1. α-cristobalite SiO2(101) with 4.9 single silanols per nm², band of the Si-O stretch of O bonded to Hf and Si (mixed with the bend of OH bonded to Hf and Si; one mode per cell) at the reacting site after the step O-HfCl3* + N2H4 → O-HfCl2(NHNH2)* + HCl (earlier: HfCl4 binds at O-H and loses Cl as HCl), 1.6 nm² cell: rev-vdW-DF2 (remark: not checked against measurements; the product may have lower forms) per-cell infrared absorption intensity for light polarized normal to the surface 170 km/mol